Formula & System & Functional & Remark & Barrier to polarisation reversal [meV per 4-atom cell] \\
\hline
single GeS sheet adopting the SnS crystal structure & under -2% biaxial strain, homogeneous polarization switching with fixed lattice constants & r²SCAN+rVV10 & not checked against measurements; the gap closes away from the polar form, so it's sensitive to the k-mesh & 548.40 \\